DFT results

When InPt3(0001) surface (P6_3/mmc, hexagonal) (9.2 Å film) is calculated with WC, the D(E) averaged from about 0.2 eV below to about 0.2 eV above EF is 1.120 states/eV per atom.